Simulation summary

The (101̄4) face of yttrium zinc germanide YZnGe (space group P6₃/mmc, no. 194) (Zn-terminated, with Ge, Ge, Zn and 4 Y beneath) was studied in r2SCAN, where its mean tensile surface stress (τ11 + τ22)/2 equals 1.1 N/m.